w-AlN:Lu with Lu at 16.7% of cation sites, (0001) epitaxial film, biaxial strain of -3%, alloy modelled by one Al40Lu8N48 SQS, spatially uniform P reversal passing through hexagonal BN-like layers by r2SCAN+rVV10 => volume per cation at the transition state 20.62 Å³, c/a ratio at the saddle point 1.582, computed band-gap energy (at the transition state) 3.3 eV
amorphous Ga-Zn mixed oxide with a molar Ga-to-Zn ratio of 5:1, Zn atom (bonded to 4 O; to 5 O without the defect; 3.80 Å from the defect) at an O vacancy holding one H (charge +1; as H on metal; the missing O was bonded to 3 Ga; nearest metals Ga at 1.8 Å, Ga at 2.0 Å, Ga at 2.0 Å, Zn at 3.2 Å and Ga at 3.4 Å) by HSE06 on r2SCAN geometries (remark: such values missed their lab check; a learned potential made the glass; includes a lasting rearrangement of the glass) => nuclear quadrupole coupling constant C_Q of ⁶⁷Zn 24.0 MHz
imidazole adsorbed on amorphous SiO2 with 4.1 F per nm², coverage 0.69 per nm², intact by ωB97M-V//r2SCAN+rVV10 (remark: not checked against measurements; distant slab atoms move, so it may depend on the cell's size; one small patch, and a learned potential made the glass; the surface is metastable, as it has a lower form) => adsorption energy (negative if bound) -1.20 eV
H3PO4-induced Si–O scission of Si(NH2)3-OSiH3 (SiON cluster model) in water, 3 additional explicit waters, etchant concentration 1 mol/L, associative mechanism, alternative to the lowest-energy path located by r2SCAN-D4/SMD//B3LYP-D4 (remark: this method missed its lab check) => activation free energy at 25 °C (largest rise from the reactants or any earlier minimum) 115.6 kJ/mol
amorphous Ga-Zn mixed oxide with a molar Ga-to-Zn ratio of 1:2, Zn atom (bonded to 4 O at 1.93 to 2.04 Å), pristine structure from quench run 2 by r2SCAN (remark: such values missed their lab check; a learned potential made the glass) => nuclear quadrupole coupling constant C_Q of ⁶⁷Zn -10.7 MHz, EFG asymmetry parameter η 0.23
(11-20)-cut slab of B4 (wurtzite, P63mc) GaN with 3 cationic layers and vacuum on both sides, clean surface by r2SCAN+rVV10 (remark: not checked against measurements; the k-mesh can miss a band edge) => average bulk-based EA of the two surfaces 3.57 eV
Si4O5N2 with an amorphous structure, one H2 molecule, in the ring of 7 Si, 1 N and 6 O forming one cell's limiting constriction, whose centre lies 1.79 Å from the nearest atom of the undistorted network, shortest contact 2.20 Å for H···O by r2SCAN on r2SCAN+rVV10 geometries (remark: not checked against measurements; a learned potential made the glass) => overall permeation barrier along the optimal minimum-energy path (MEP) through the glass, referenced to the isolated gas species 0.95 eV, overall diffusion barrier along the optimal minimum-energy path (MEP) through the glass, referenced to the lowest-energy site 0.95 eV
tetragonal (P42/nmc) ZrO2:Gd with Gd at a cation-site fraction of 12.5% and compensating V_O at an O-site fraction of 3.12%, no applied stress, one SQS realization with cell contents Zr28Gd4O62 by r2SCAN+rVV10 (remark: the cell is held, and may deform if free) => effective polar vibrational mode frequency 237 1/cm
wurtzite aluminium nitride (space group P6_3mc), vacancy-vacancy pair (V_N–V_Al), charge +1, spin 1/2, about C1 symmetry, nucleus: Al with 4 N at 1.88 to 1.90 Å, 4.62 Å from the atom with the most spin by PBEsol on HSE06 geometries => quadrupole coupling constant CQ(²⁷Al) 1.81 MHz, site spin magnetisation (Voronoi-cell integration) 0.004 electrons
tungsten (110) (clean starting surface, added hydrogen coverage 28.3 nm⁻²), recoil ejection of H from the surface, outermost H atom with 1 H-W bond to the surface, recoil along the outward surface normal, 0.85 nm² cell, 0 K by r2SCAN molecular dynamics (remark: this method missed its lab check on differences between elements' cohesive energies; from the kinematics of one elastic head-on hit from behind, so not a sputtering threshold) => lowest helium-ion bombardment energy capable of producing the threshold recoil 3.88 eV, lowest neon-ion bombardment energy capable of producing the threshold recoil 13.8 eV, lowest argon-ion bombardment energy capable of producing the threshold recoil 26.0 eV, lowest krypton-ion bombardment energy capable of producing the threshold recoil 53.1 eV, lowest xenon-ion bombardment energy capable of producing the threshold recoil 82.5 eV, threshold electron energy for knock-on ejection 1.15 keV
clean monoclinic HfO2(-111) surface, surface O atom (bonded to 2 Hf, and to C of the adsorbate; 0.1 Å above the adsorbate-free surface's top heavy atom) beside reacted hexafluorobutadiene (split into C4F5 (on Hf and O) and F (on Hf)), surface concentration Γ = 0.76 nm⁻² by r2SCAN ΔSCF on r2SCAN+rVV10 geometries (remark: its lab check passed, but had no case like this; other products may be lower) => binding energy Eb of the oxygen 1s level with respect to the vacuum level of the surface without adsorbates (calibrated to one measured line) 537.62 eV, ΔEB(O 1s) relative to the substrate line 2.13 eV, O 1s BE shift from the substrate line (initial-state part only) 1.06 eV, O 1s core-level shift from the substrate line (final-state part only) 1.07 eV
gaseous NbO(NH2), name: amidooxoniobium by ωB97M-V without VV10//ωB97X-D3(BJ) => total dipole moment 3.58 D